DFT results

ωB97M-V//r2SCAN+rVV10 predicts that the reaction NH3(g) → NH2* + H* (dissociative adsorption; NH2 goes to the Si atom and H to the C atom) at an atom of a step's edge and a top atom bonded to it (bare C and bare Si) on 4H-SiC(0001) with bilayer-height steps and H termination away from the reaction site (surface cell area 2.62 nm²) (remark: r2SCAN+rVV10 missed its lab check on barriers) has a barrier height referenced to the adsorbed state of 0.84 eV, a transition-state energy relative to the separated reactants of -1.06 eV and a reverse reaction barrier of 2.58 eV.
RPBE on r2SCAN geometries gives the I2 stacking fault on (0001) in Ru (ruthenium) (space group P63/mmc, hexagonal) (in a short simulation cell) (remark: the same calculation in r2SCAN missed its lab check on alloys) a planar fault energy of 582 mJ/m².
LAK on r2SCAN geometries predicts that a Ga atom (bonded to 4 O at 1.82 to 1.87 Å) (the lower in coupling of 2 such) in InGaZnO4 in a low-density amorphous state at 5.24 g/cm³ (melt-quench model no. 6, without defects) (remark: such values missed their lab check; a learned potential made the glass) has a ⁷¹Ga QCC (C_Q) of 12.6 MHz.
PBEsol ΔSCF on r2SCAN+rVV10 geometries predicts that a Si atom (bonded to 3 H and Si, and to N of the surface) of intact adsorbed Si2H6 on clean (100) surface of TiN (areal coverage of 0.86 per square nanometer) (remark: not checked against measurements) has a ΔBE(Si 2p3/2) vs. Si bonded to 3 H and Si in Si2H6(g) after adding Φ of the adsorbate-free surface of -2.43 eV.
PBE0-D3(BJ)//ωB97X-D3(BJ) predicts that the gas-phase ion-pair formation e⁻ + Mg(NEt2)(OH) → Mg(NEt2)⁺ (rearranged) + OH⁻ + e⁻ (remark: not checked against measurements) has a 0 K thermochemical threshold energy of 9.53 eV.
LAK on r2SCAN geometries predicts that an In atom (bonded to 6 O; 3.68 Å from the defect) at interstitial H (charge -1; as a hydroxyl; nearest metals In at 2.4 Å, In at 2.5 Å, In at 2.9 Å, Ga at 2.9 Å and Ga at 3.3 Å) in amorphous InGaZnO_x (In/Ga/Zn molar ratio 3/1/1) (remark: such values missed their lab check, which had only other elements; a learned potential made the glass; metals trap two of the electrons, and in HSE06 such forms are almost never as stable as charge +1) has a ¹¹⁵In C_Q of -382 MHz.
r2SCAN+rVV10+SOC predicts that O on Se's site in free-standing monolayer GeSe (puckered) (remark: one charge is never the lowest in HSE06 (negative U); such values missed their lab check) has an acceptor ionization energy (1−/0) of 1.76 eV, a charge-state transition level (1−/0) under the CBM of -0.19 eV and a (0/-1) charge transition level relative to the vacuum level of -3.21 eV.
transition-state theory on CCSD(T)//PBE0-D3(BJ) gives the gas-phase reaction VOCl3 + NH3 → VOCl2(NH2) + HCl (remark: not checked against measurements; the barrier from the reactants' complex may be much higher) a log10 of the pseudo-first-order rate coefficient (s⁻¹) at 200 °C under 100 Pa of the co-reactant of -5.8, a log10 of the pseudo-first-order rate coefficient (s⁻¹) at 300 °C under 100 Pa of the co-reactant of -4.3 and a log10 of the pseudo-first-order rate coefficient (s⁻¹) at 400 °C under 100 Pa of the co-reactant of -3.2.
PBE0-D3(BJ) predicts that the gas-phase reaction PH2(tBu) + H2O → PH(tBu)(OH) + H2 has a magnitude of the imaginary vibrational frequency at the first-order saddle point of 1297 cm⁻¹, an O-H distance of the breaking bond at the TS of 1.116 Å, a P-H distance of the breaking bond at the TS of 1.807 Å, an internuclear distance of the partially formed H-H bond in the activated complex of 1.142 Å and a dTS(P-O), forming bond of 1.928 Å.
harmonic transition-state theory on rev-vdW-DF2 gives the reaction PFO* → PF* + O* on Mo(110) (remark: this method missed its lab check on barriers) a log10 of the forward rate constant in s⁻¹ at 200 °C of 8.8, a log10 of the forward rate constant in s⁻¹ at 300 °C of 9.6, a log10 of the forward rate constant in s⁻¹ at 400 °C of 10.1 and a log10 of the backward rate constant in site⁻¹ s⁻¹ at 300 °C and unit coverages of -3.5.
r2SCAN+rVV10 gives a surface O atom (bonded to Si, and to Si of the adsorbate; 0.4 Å below the adsorbate-free surface's top heavy atom) beside the adsorbed product of the step O-H* + SiMe3(NEt2) → O-SiMe2(NEt2)* + CH4 on amorphous SiO2 with 4.1 OH per nm² (coverage 0.69 per nm²) (remark: one small patch, and a learned potential made the glass; the surface is metastable, as it has a lower form; the product may have lower forms) a d(O–Si) of 1.60 Å and an O–Si bond length to the adsorbate of 1.64 Å.
rev-vdW-DF2 predicts that Co(CH3C(CH2)CH3)(tmeda)Cl adsorbed on Al/Co-terminated CoAl(110) (tmeda: tetramethylethylenediamine) (remark: this method missed its lab check; a bond is so stretched that an adsorbate may be little more than its pieces) has a formation energy E_f with respect to solid cobalt and gaseous CH4, NH3, HCl and H2 of 6.84 eV.
ωB97M-V/SMD//B3LYP-D4 with no outer waters predicts that Y(H2PO4)(H2O)7²⁺ (aq) (square antiprismatic, singlet, ligand bound by 1 phosphoryl O, protonated at phosphoryl O ×2; ligand, in any protonation state: phosphate) has an E(HOMO) of -10.897 eV, a lowest unoccupied MO energy (orbital may be spatially diffuse) of 0.319 eV, a ΔE_solv (continuum model) of -944.8 kJ mol⁻¹ and a μ about the COM of 18.97 D.
r2SCAN+rVV10 gives antiparallel bilayer SnSe2 halfway between the AbC AcB and AbC BaC stackings (sites labeled bottom to top, uppercase for anions and lowercase for cations) (remark: not checked against measurements) a relative energy ΔE (reference: AbC AcB stacking) of 19.60 meV per unit cell and an interlayer distance between facing atomic planes of 3.248 Å.
optB88-vdW//r2SCAN+rVV10 gives the reaction Mo(CO)6 → Mo(CO)5* + CO at a full inhibitor layer of butyltrihydroxysilane (bound by Si(nBu)(OH)3 + OH* → SiC4H11O3* + H2O; 3.6 per nm²) on amorphous Al2O3 with 7.2 OH per 100 Å² of surface (1.11 nm² surface unit cell) (remark: not checked against measurements; a higher saddle may lie on the way; an unconfirmed saddle; one patch of a glass that a learned potential made; the slab has a lower form) a transition-state energy relative to the separated reactants of 1.39 eV.
RPBE//rev-vdW-DF2 gives the reaction Al(CH3CH(CH2)CH3)3* → Al(CH3CH(CH2)CH3)2* + CH3CH(CH2)CH3* on Al-terminated θ-CuAl2(001) precovered with 1.1 acac per nm² (1.83 nm² cell, acac: acetylacetonate) (remark: the barrier may be too high, as the path starts above the reactants' lowest state; the layer rearranges into a higher form than its reference, and a lower one may exist) a saddle-point energy with respect to the gaseous reactant of 1.08 eV.
LAK with a full core hole on r2SCAN geometries gives an O atom (neighbours In at 2.16 Å (which has 6 O), In at 2.19 Å (5 O), In at 2.21 Å (5 O), In at 2.41 Å (6 O); 1.77 Å from the defect) at an O vacancy (charge +2; the missing O was bonded to 3 In; nearest metals In at 1.7 Å, In at 2.3 Å, In at 2.4 Å, In at 3.1 Å and In at 3.3 Å) in amorphous InGaZnO_x (In/Ga/Zn molar ratio 10/1/1) (1 eV broadening, energies calibrated against the measured ZnO peak) (remark: not checked against measurements; a learned potential made the glass; includes a lasting rearrangement of the glass) an absolute height of the 1st of 3 peaks in the oxygen K-edge absorption spectrum of 1.21 Mb, an O K-edge XAS peak cross-section (peak 2 of 3) of 0.67 Mb and an O K-edge XAS peak height (absolute cross section, 3rd of 3 peaks) of 0.59 Mb.
HSE06 on r2SCAN+rVV10 geometries predicts that indium-doped o-HfO2 (Pbcn), dopant content 6.25% of cation sites, compensating oxygen-vacancy content 1.56% of oxygen sites (relaxed lattice parameters and positions (zero stress), one Hf30In2O63 SQS, no configurational averaging) (remark: not checked against measurements) has a total energy relative to the ferroelectric orthorhombic phase (Pca21) of 10.2 meV per formula unit.
ωB97M-V//ωB97X-D3(BJ) predicts that the gas-phase ligand exchange NiCp2 + AlCl3 → NiCpCl + AlCpCl2 has an Eckart transmission coefficient for the highest-energy transition state at 100 °C of 1, an Eckart transmission coefficient for the highest-energy transition state at 200 °C of 1, an Eckart transmission coefficient for the highest-energy transition state at 300 °C of 1 and an Eckart transmission coefficient for the highest-energy transition state at 400 °C of 1.
DFT (r2SCAN) predicts that Cl substituting for Al at the Σ5 (310)[001] symmetric tilt grain boundary in NiAl with the CsCl structure (one Al atom replaced by solute per 0.78 nm² of GB, 0.5 Å from the boundary plane) (remark: not checked against measurements; the solute relaxes over 1 Å off that site) has an E_seg relative to a substitutional site in bulk NiAl (negative if bound) of -1.14 eV.
DFT (r2SCAN) gives near-interface oxygen vacancy in a-HfO2/a-Al2O3 (0.1 Å into the amorphous Al2O3 from interface 1, total charge 0, reaction: the O vacancy + H2 → 2 H on its cations) (remark: one path at one site in one model; more than one step, with one saddle converged; a lower spin state wasn't relaxed; only H's modes are counted, with one too many at the saddle; not checked against measurements) a zero-point energy contribution to the forward reaction barrier for hydrogen (¹H) of 0.017 eV, a ΔZPE of the forward barrier for D of 0.012 eV, a zero-point shift of the backward barrier, protium of -0.010 eV, a ZPE(transition state) − ZPE(final state) for deuterium of -0.007 eV, a ΔE_ZPE (reaction, H) of 0.027 eV and a reaction ZPE change, products minus reactants, with D of 0.019 eV.
ωB97M-V/SMD//B3LYP-D4 predicts that Ti–N bond scission by H2SO4(aq) in the Ti(OH)3-NHTi(OH)3 cluster model of an oxidized Ti nitride surface (reactants plus 3 explicit H2O, preformed etchant complex conc. 1 M, incoming group attaches to the metal first) (remark: this method missed its lab check; the change with temperature is unreliable; rough, as its top isn't a saddle; the metal has fewer neighbors than in many solids, so may react far more easily than its film; the metal may hold too few waters; ωB97M-V's barriers on metals are below measured ones; forms with a further bridge, which can be much lower, were left out) has an overall free-energy barrier ΔG‡ (80 °C, largest climb from the reactants or any earlier minimum) of 39.7 kJ mol⁻¹, a common logarithm of the transition-state theory (TST) rate per bond per second with 1 molar pre-associated etchant at 80 °C of 7.0, an overall free-energy barrier ΔG‡ (160 °C, largest climb from the reactants or any earlier minimum) of 38.4 kJ mol⁻¹ and a common logarithm of the transition-state theory (TST) rate per bond per second with 1 molar pre-associated etchant at 160 °C of 8.3.
DFT (r2SCAN) predicts that complex of one oxygen vacancy and 2 fluorine atoms near the a-Al2O3/a-In3GaZn2O8 interface (in the amorphous In3GaZn2O8, 2.6 Å away from interface 1) (remark: one site in one model; the defect moves or rebonds away from this site; a lower structure may be missing; not checked against measurements) has an E_reaction (passivation, F2 reservoir) at EF = E_midgap of amorphous In3GaZn2O8, negative for exothermic of -6.72 eV and a passivation reaction energy (negative if exothermic) from 2 HF, releasing H2, Fermi level at mid-gap of amorphous In3GaZn2O8 of -1.08 eV.
harmonic transition-state theory on RPBE//rev-vdW-DF2 gives the reaction Al(N(CH3)2)(Cp)* → Al(N(CH3)2)* + (Cp)* on Al-terminated Al3Ti(110) (remark: the saddle has no imaginary mode on a rigid slab) a log10 of the forward rate constant in s⁻¹ at 200 °C of 4.0, a log10 of the forward rate constant in s⁻¹ at 300 °C of 5.6, a log10 of the forward rate constant in s⁻¹ at 400 °C of 6.8 and a log10 of the backward rate constant in site⁻¹ s⁻¹ at 300 °C and unit coverages of 10.9.